Task: estimate the TASK result for BiAlO<sub>3</sub> (C2/m) (biaxial ε<sub>∥</sub> = +2%, (001) plane).
Answer: calculated VBM–CBM gap 3.72 eV

Task: estimate the DFT-r2SCAN result for PbGe3C2 (P3m1) (-2.25% biaxial strain in the (11-20) plane).
Answer: cell length a 3.625 Å, c lattice constant 8.973 Å, crystal density 7.173 g/cm^3, average distance from each atom to its closest neighbor 2.034 Å, d<sub>min</sub>(Ge–first shell) 1.929 Å and longest Ge–neighbour distance in the first coordination sphere 2.200 Å

Task: estimate the DFT-PBEsol result for ZrCu<sub>2</sub>Cs<sub>2</sub>Te<sub>4</sub> (P2) (C222 site ordering, fraction of unlike pairs = 50%) (remark: doubtful: it relaxed to a cell whose proportions differ from the given one's by over 8%).
Answer: volume per atom 32.8 A^3/atom

Q: What does HSE06+D3 give for C2Cl4N3P (Cmcm)?
A: The cell length a is 7.291 Å, the cell parameter along the b axis is 12.87 Å, the c lattice constant is 8.765 Å, the crystal density is 1.929 g/cm^3, the average distance from each atom to its closest neighbor is 1.553 Å and the d<sub>min</sub>(P–first shell) is 1.608 Å.

Task: estimate the DFT-PBEsol result for Nb5B6 (Cmmm) (+0.5% biaxial strain in the (001) plane).
Answer: DOS near E<sub>F</sub> (about ±0.4 eV) 0.284 states/eV per atom, elastic strain energy 0.907 meV/atom and average in-plane stress (σ<sub>xx</sub> + σ<sub>yy</sub>)/2 (tensile > 0) 2.877 GPa

Task: estimate the PET-OMat-S (machine-learned potential) result for Co<sub>4</sub>FeCr<sub>3</sub> (I4/mmm) (biaxial ε<sub>∥</sub> = +3%, (001) plane).
Answer: elastic strain energy 16.35 meV/atom and average in-plane stress (σ<sub>xx</sub> + σ<sub>yy</sub>)/2 (tensile > 0) 7.590 GPa

Q: What does SevenNet-0 (machine-learned potential) give for GaW<sub>4</sub>Te<sub>4</sub>Se<sub>4</sub> (F-43m)?
A: The lowest q = 0 optical phonon frequency ν<sub>opt</sub> (minus sign if imaginary) is 34.50 cm^-1.

Q: What does DFT-r2SCAN give for trimanganese silicide (Pm-3m)?
A: The bulk elastic modulus is 63 GPa.

Q: What does DFT-HSE06 give for PdTa (P4/mmm)?
A: The θ<sub>D</sub> from the mean sound velocity is 303.0 K.

Task: estimate the DFT-PBEsol result for monoclinic Sr4AsBr5 (C2/m, No. 12).
Answer: formation energy from the elements -2.03 eV/atom

Q: What does r2SCAN+D3(BJ) give for Pt<sub>2</sub>NbS<sub>4</sub>Se<sub>2</sub> (C2/m) (at 1.5 GPa)?
A: The cell length a is 18.07 Å, the cell parameter along the b axis is 3.552 Å, the c lattice constant is 5.493 Å, the crystal density is 7.249 g/cm^3, the average distance from each atom to its closest neighbor is 2.426 Å and the d<sub>min</sub>(Pt–first shell) is 2.366 Å.

Task: estimate the DFT-PBEsol result for rutile-type palladium(II) fluoride (P4<sub>2</sub>/mnm) (remark: doubtful).
Answer: lowest q = 0 optical phonon frequency ν<sub>opt</sub> (minus sign if imaginary) 63.11 cm^-1

Task: estimate the GFN1-xTB (tight binding) result for AlGaPAs (Pmm2) (biaxial ε<sub>∥</sub> = +2.25%, (100) plane).
Answer: elastic strain energy 8.801 meV/atom and average in-plane stress (σ<sub>xx</sub> + σ<sub>yy</sub>)/2 (tensile > 0) 2.750 GPa

Task: estimate the DD-PBE0 result for Ta3NbO10 (Cm) (at 8 GPa) (remark: doubtful: the cell's symmetry or starting geometry may have kept it from a lower structure).
Answer: calculated VBM–CBM gap 4.14 eV

Q: What does M08-SO give for Ba2HfZrF12 (C222) (+1% biaxial strain in the (100) plane)?
A: The calculated VBM–CBM gap is 12.28 eV.

Task: estimate the PET-OMAD-S (machine-learned potential) result for TaW<sub>5</sub> (P4/mmm).
Answer: volume per atom 16.0 A^3/atom

Task: estimate the TPSS result for WMoBa<sub>2</sub>O<sub>8</sub> (I-4) (remark: doubtful).
Answer: harmonic average of the effective mass of holes over crystal directions 3.340 m0

Q: What does DFT-r2SCAN give for Ga<sub>2</sub>CuInO<sub>4</sub> (P-6m2)?
A: The formation energy from the elements is -1.60 eV/atom.

Q: What does DFT-PBEsol give for Co3Pd2Ge3 (P3m1)?
A: The DOS near E<sub>F</sub> (about ±0.2 eV) is 0.776 states/eV per atom, the DOS spin polarization near E<sub>F</sub> is -11.62 % and the largest on-site spin moment is 1.211 μ_B.

Q: What does HSE12 give for chalcopyrite silver indium telluride (at 2 GPa)?
A: The calculated E<sub>g</sub> (direct) is 1.360 eV.
As measured, AgInTe2 (I-42d) at ambient pressure has a smallest direct gap of 1.12 eV (300 K, absorption).

Task: estimate the DFT-PBEsol result for AlIn<sub>3</sub>Sb<sub>4</sub> (P2/m) ([100], [010] shear strain component = +2.4%).
Answer: average distance from each atom to its closest neighbor 2.907 Å, d<sub>min</sub>(Al–first shell) 2.850 Å and longest Al–neighbour distance in the first coordination sphere 2.885 Å

Task: estimate the MACE-MPA-0 (machine-learned potential) result for Ta<sub>2</sub>WVC<sub>4</sub> (R-3m).
Answer: volume per atom 10.5 A^3/atom

Q: What does DFT-HSE06 give for TiNb2Si2 (P4/mbm) (remark: doubtful: it includes the strain energy of another functional's geometry)?
A: The formation energy from the elements is -0.89 eV/atom.

Q: What does SG4 give for MgHfZnCd (Cm) (remark: doubtful: it includes the strain energy of another functional's geometry)?
A: The ΔE vs. Pmmm order is -12.34 meV/atom.